{"compound": "[ReO₃(H₃SiO₄)(H₂O)₂](aq)", "system": "distorted octahedral, singlet, ligand bound by 1 O, protonated at O ×3; ligand, in any protonation state: silicate", "method": "ωB97M-V/SMD//B3LYP-D4 with no outer waters", "highest occupied orbital eigenvalue εH [eV]": -11.028, "lowest unoccupied MO energy (orbital may be spatially diffuse) [eV]": -0.411, "implicit-solvent free energy of solvation [kJ mol⁻¹]": -170.5, "molecular dipole moment [D]": 13.52}
{"compound": "a free-standing (110) film of 6 cation layers cut from tetragonal (P42/nmc) Hf0.5Zr0.5O2", "system": "indexed on a 3.6 × 3.6 × 5.2 Å cell, Hf and Zr in alternate planes, with 1 × (O replaced by NH) on each face per 26 Å² cell", "method": "r2SCAN+rVV10", "remark": "not checked against measurements; it may have no barrier to the lower form; only metastable", "interlayer spacing between cation layers 1 and 2 (numbered from the surface, averaged over both faces) [angstrom]": 2.550, "interlayer spacing between cation layers 2 and 3 (numbered from the surface, averaged over both faces) [angstrom]": 2.577, "interlayer spacing between cation layers 3 and 4 (numbered from the surface, averaged over both faces) [angstrom]": 2.563}
{"compound": "HfO₂(1̄11) (monoclinic, clean surface)", "system": "Cl atom (bonded to B, and to Hf of the surface; one of 2 alike) of intact adsorbed BCl3, adsorbed at an areal density of 0.76/nm²", "method": "PBEsol ΔSCF on r2SCAN+rVV10 geometries", "remark": "not checked against measurements", "Cl 2p3/2 CLS vs. B-bonded Cl in gas-phase BCl₃ [eV]": -2.65}
{"compound": "zinc-blende Ge₀.₅Si₀.₅", "system": "Sb incorporated on the Ge sublattice, ordered model, q = +1, n_def = 1×10²⁰ cm⁻³, without phonon-carrier scattering", "method": "r2SCAN + T-matrix and Boltzmann transport", "remark": "this method missed its lab check on dopants that give free carriers; the real, disordered material conducts heat much less well", "LTC at 300 K with the defect modelled solely by its mass difference ΔM [W/(m·K)]": 79.1, "κL (300 K, defect IFC perturbation only) [W/(m·K)]": 118}